{"compound": "CsCuZrS3", "space_group": "Cmcm", "method": "vdW-DF-cx", "volume [A^3/atom]": 23.1}